Calculated properties

K2NiP2 (No. 63) was studied in r²SCAN, where its ΔH_f equals -0.58 eV per atom.
Co2CuNi2 (No. 164) was studied in r²SCAN, where its ΔH_f equals 0.01 eV per atom.
Within r2SCAN+rVV10, Br6SeSn4 (No. 8) is found to have a ΔH_f of -0.73 eV per atom.
Within r²SCAN, Ba24BiO60Sc23 (No. 6) is found to have a ΔH_f of -3.36 eV per atom.
LiCa7Sn4Se16 (C2/m) was studied in r²SCAN, where its ΔH_f equals -1.35 eV per atom.
Within r²SCAN, Bi17O36PtY6 (No. 1) is found to have a ΔH_f of -1.83 eV per atom.
Within r2SCAN+rVV10, PtSbSi (No. 61) is found to have a ΔH_f of -0.52 eV per atom.
Within r2SCAN+U, B7CrFe8Li16O32 (No. 1) is found to have a ΔH_f of -2.20 eV per atom.
Within r²SCAN, AlFe13La6 (No. 140) is found to have a ΔH_f of -0.01 eV per atom.
CoO2 (No. 87) was studied in HSE06, where its ΔH_f equals -0.84 eV per atom.
Hf2ZrGaN (Cmcm) was studied in r²SCAN, where its ΔH_f equals -1.16 eV per atom.
Sm2Te3 (No. 62) was studied in r2SCAN+rVV10, where its ΔH_f equals -1.72 eV per atom.